Simulation summary

iridium nickel selenide (IrNi₃Se₈), neutral selenium vacancy (next to 3 Ni) in a sheet, supercell of 36 atoms | BLYP (remark: doubtful) | work function: 5.0 eV